{"compound": "gaseous bis(cyclopentadienyl)ruthenium (RuCp2)", "system": "Ru atom (bonded to 10 C), single molecule in vacuum", "method": "r2SCAN+rVV10", "length of the Ru–C bond [Å]": 2.18}